## barium strontium magnesium oxide (BaSr2MgO) (P4/mmm, No. 123)
DFT (LDA) results
electronic DOS in a window of about ±0.2 eV centered on the Fermi energy: 0.614 states/eV per atom

## ScTi3Ag4 (I4mm)
DFT (r2SCAN) results
electronic DOS in a window of about ±0.2 eV centered on the Fermi energy: 0.663 states/eV per atom

## Hf-Ir compound HfIr (P4/mmm, No. 123), with the lattice vectors of NbIr
WC results
electronic DOS in a window of about ±0.2 eV centered on the Fermi energy: 0.793 states/eV per atom
mean Fermi velocity ⟨vF⟩: 6.394 10⁵ m/s

## molybdenum iridium silicide (MoIr2Si2) (P-3m1, No. 164)
DFT (r2SCAN) results
electronic DOS in a window of about ±0.2 eV centered on the Fermi energy: 0.666 states/eV per atom
isotropically averaged Drude plasma energy: 5.970 eV
unscreened plasma energy in the basal plane: 6.146 eV
intraband plasma energy for polarisation parallel to the c axis: 5.601 eV
orientation-averaged ρλ product: 8.934 10⁻¹⁶ Ω m²
ρ0λ within the basal plane: 8.403 10⁻¹⁶ Ω m²

## Ir2Au (Fd-3m), on the lattice of Ni2Au
DFT (PBEsol) results
electronic DOS in a window of about ±0.2 eV centered on the Fermi energy: 1.242 states/eV per atom
isotropically averaged Drude plasma energy: 5.266 eV
orientation-averaged ρλ product: 5.951 10⁻¹⁶ Ω m²

## Mg5InZn (P4/mmm)
DFT (PBEsol) results
remark: doubtful: the k-mesh, or the interpolation on it, may be too coarse
electronic DOS in a window of about ±0.2 eV centered on the Fermi energy: 0.413 states/eV per atom

## 1T-tantalum disulfide, +3.6% [11-20] uniaxial strain
rVV10 results
electronic DOS in a window of about ±0.2 eV centered on the Fermi energy: 0.585 states/eV per atom
mean Fermi velocity ⟨vF⟩: 4.727 10⁵ m/s
strain energy per atom: 10.64 meV/atom
uniaxial stress (tension positive): 4.620 GPa

## C15 TiCo2 (Fd-3m, No. 227), +3% (110) biaxial strain
rSCAN results
electronic DOS in a window of about ±0.2 eV centered on the Fermi energy: 1.423 states/eV per atom

## MoRu (P21/m)
SCAN results
electronic DOS in a window of about ±0.2 eV centered on the Fermi energy: 0.973 states/eV per atom

## Zr-Au-Al compound Zr2AuAl2 (P4/mbm, No. 127)
DFT (PBEsol) results
electronic DOS in a window of about ±0.2 eV centered on the Fermi energy: 0.367 states/eV per atom
Hill shear modulus: 82.27 GPa
Young's modulus E in the Hill approximation: 203.1 GPa
elastic stiffness constant C11: 223.5 GPa
elastic stiffness constant C12: 97.71 GPa
elastic stiffness constant C13: 81.19 GPa

## Mn3Si (Fm-3m), -2.4% uniaxial strain along [001]
hybrid DFT (HSE06) results
electronic DOS in a window of about ±0.2 eV centered on the Fermi energy: 0.340 states/eV per atom
DOS spin polarization near EF: -100 %
largest atomic spin magnetic moment: 1.315 Bohr magnetons
experiment: unstrained Mn3Si (Heusler type, Fm-3m): ordered moment 2 μB (for Mn, Mn I site, approximate)

## ZrPtSe3Te (P3m1)
HSE06+D3(BJ) results
electronic DOS in a window of about ±0.2 eV centered on the Fermi energy: 0.136 states/eV per atom
Hill shear modulus: 34.40 GPa
Young's modulus E in the Hill approximation: 83.66 GPa
elastic stiffness constant C11: 140.4 GPa
elastic stiffness constant C12: 38.30 GPa
elastic stiffness constant C13: 21.62 GPa

## niobium tantalum vanadium carbide (NbTa2VC2) (Pm, No. 6)
DFT (PBEsol) results
electronic DOS in a window of about ±0.2 eV centered on the Fermi energy: 0.377 states/eV per atom
Hill shear modulus: 116.4 GPa
Young's modulus E in the Hill approximation: 301.6 GPa
isotropically averaged Drude plasma energy: 2.896 eV
orientation-averaged ρλ product: 22.95 10⁻¹⁶ Ω m²
Poisson's ratio (Hill): 0.296

## TaWS3Te (P3m1, No. 156)
r²SCAN+rVV10 results
electronic DOS in a window of about ±0.2 eV centered on the Fermi energy: 0.427 states/eV per atom

## Nb-Pd-Al compound NbPd2Al (P4/mmm, No. 123)
WC results
electronic DOS in a window of about ±0.2 eV centered on the Fermi energy: 0.598 states/eV per atom
mean Fermi velocity ⟨vF⟩: 4.690 10⁵ m/s

## Mg-Co-Ga compound MgCoGa (I4mm, No. 107), with the lattice vectors of MgRuGa
PBEsol+SOC results
electronic DOS in a window of about ±0.2 eV centered on the Fermi energy: 0.585 states/eV per atom
largest atomic spin magnetic moment: 0.698 Bohr magnetons
maximum magnitude of the site-projected orbital moment: 0.043 Bohr magnetons

## ZrWFe2 (P4/mmm)
rSCAN results
electronic DOS in a window of about ±0.2 eV centered on the Fermi energy: 0.798 states/eV per atom
mean Fermi velocity ⟨vF⟩: 3.039 10⁵ m/s
DOS spin polarization near EF: 25.36 %
largest atomic spin magnetic moment: 1.769 Bohr magnetons

## TiRuNiAl (P4mm)
DFT (LDA) results
electronic DOS in a window of about ±0.2 eV centered on the Fermi energy: 0.363 states/eV per atom
mean Fermi velocity ⟨vF⟩: 3.767 10⁵ m/s

## Sr-Au compound Sr2Au (Pnnm, No. 58), under biaxial strain of +2.4% in the (010) plane, other dimensions fixed
DFT (PBEsol) results
electronic DOS in a window of about ±0.2 eV centered on the Fermi energy: 0.586 states/eV per atom
strain energy per atom: 6.638 meV/atom
average in-plane stress (σxx + σyy)/2 (tensile > 0): 1.016 GPa

## Ba2In3Sn (Cm)
DFT (PBEsol) results
remark: doubtful: this method may have relaxed the cell to another structure than the given one
electronic DOS in a window of about ±0.2 eV centered on the Fermi energy: 0.507 states/eV per atom
isotropically averaged Drude plasma energy: 2.529 eV
orientation-averaged ρλ product: 32.63 10⁻¹⁶ Ω m²

## Ti-Zr-Al compound TiZr2Al (I4/mmm, No. 139), with the lattice vectors of ScZr2Al
DFT (r2SCAN) results
electronic DOS in a window of about ±0.2 eV centered on the Fermi energy: 0.925 states/eV per atom
mean Fermi velocity ⟨vF⟩: 2.930 10⁵ m/s
isotropically averaged Drude plasma energy: 3.480 eV
unscreened plasma energy in the basal plane: 3.917 eV
intraband plasma energy for polarisation parallel to the c axis: 2.377 eV
orientation-averaged ρλ product: 14.88 10⁻¹⁶ Ω m²

## Pd-Ag compound PdAg (C2/m, No. 12)
DFT (PBEsol) results
electronic DOS in a window of about ±0.2 eV centered on the Fermi energy: 0.578 states/eV per atom
mean Fermi velocity ⟨vF⟩: 4.343 10⁵ m/s

## niobium digermanide (I4/mmm, No. 139), with the lattice vectors of VGe2
DFT (PBEsol) results
electronic DOS in a window of about ±0.2 eV centered on the Fermi energy: 0.291 states/eV per atom
mean Fermi velocity ⟨vF⟩: 7.120 10⁵ m/s

## La-In-Ga-Sn compound LaInGaSn (Pmmm, No. 47)
DFT (r2SCAN) results
electronic DOS in a window of about ±0.2 eV centered on the Fermi energy: 0.464 states/eV per atom
isotropically averaged Drude plasma energy: 5.962 eV
orientation-averaged ρλ product: 13.36 10⁻¹⁶ Ω m²

## PtCu3 (Cmmm)
DFT (r2SCAN) results
electronic DOS in a window of about ±0.2 eV centered on the Fermi energy: 0.322 states/eV per atom
mean Fermi velocity ⟨vF⟩: 7.257 10⁵ m/s
isotropically averaged Drude plasma energy: 6.433 eV
orientation-averaged ρλ product: 9.870 10⁻¹⁶ Ω m²

## Ca-Ag-Al compound Ca2AgAl7 (P-4m2, No. 115)
WC results
electronic DOS in a window of about ±0.2 eV centered on the Fermi energy: 0.206 states/eV per atom

## strontium zirconium iron oxide (Sr2ZrFeO6) (Fm-3m, No. 225)
DFT (PBEsol) results
electronic DOS in a window of about ±0.2 eV centered on the Fermi energy: 0.348 states/eV per atom
DOS spin polarization near EF: -100 %
largest atomic spin magnetic moment: 1.617 Bohr magnetons

## tantalum carbide (Ta3C2) (R-3m, No. 166)
DFT (PBEsol) results
electronic DOS in a window of about ±0.2 eV centered on the Fermi energy: 0.291 states/eV per atom
isotropically averaged Drude plasma energy: 5.129 eV
unscreened plasma energy in the basal plane: 4.404 eV
intraband plasma energy for polarisation parallel to the c axis: 6.335 eV
orientation-averaged ρλ product: 13.25 10⁻¹⁶ Ω m²
ρ0λ within the basal plane: 17.07 10⁻¹⁶ Ω m²

## nickel monoaluminide (P6/mmm, No. 191)
optB86b-vdW results
electronic DOS in a window of about ±0.2 eV centered on the Fermi energy: 0.389 states/eV per atom

## Pt3TeSSe4 (P3m1, No. 156)
HSE06+D3(BJ) results
remark: doubtful: it relaxed to a cell whose proportions differ from the given one's by over 8%
electronic DOS in a window of about ±0.2 eV centered on the Fermi energy: 0.224 states/eV per atom
Hill shear modulus: 53.13 GPa
Young's modulus E in the Hill approximation: 130.3 GPa
elastic stiffness constant C11: 228.3 GPa
elastic stiffness constant C12: 68.92 GPa
elastic stiffness constant C13: 51.07 GPa

## CuGeTe (Pmn21), on the lattice of PdGeTe
DFT (r2SCAN) results
electronic DOS in a window of about ±0.2 eV centered on the Fermi energy: 0.486 states/eV per atom
isotropically averaged Drude plasma energy: 4.905 eV
orientation-averaged ρλ product: 13.42 10⁻¹⁶ Ω m²

## Cu-Ga-Al compound CuGaAl (F-43m, No. 216)
DFT (PBEsol) results
electronic DOS in a window of about ±0.2 eV centered on the Fermi energy: 0.276 states/eV per atom
mean Fermi velocity ⟨vF⟩: 11.80 10⁵ m/s
Hill shear modulus: 47.63 GPa
Young's modulus E in the Hill approximation: 123.5 GPa
elastic stiffness constant C11: 147.4 GPa
elastic stiffness constant C12: 77.67 GPa